Computed values

compound, case, theory, remark, result
amorphous InGaZnO4 (cooled at 3 K/ps), -, TASK, a learned potential made the glass; not checked against measurements, mean electron effective mass 0.290 m_e
α-cristobalite SiO2(101) surface with 4.9 single silanol groups per nm², "C atom (in C6H19N3Sb; bonded to 3 H and N; C-N 1.48 Å; one of 2 alike) of reacted Sb(NMe2)3 (turned into C6H19N3Sb (with H from the slab, on O)), surface coverage 0.61 nm⁻²", HSE06 ΔSCF on r²SCAN+rVV10 geometries, "its lab check passed, but had no case like this; other products may be lower; less sure, as electrons probably drifted into a level that the hole pulls down", "core-level C 1s binding energy (from the vacuum level of the adsorbate-free surface, calibrated to one measured line) 291.79 eV"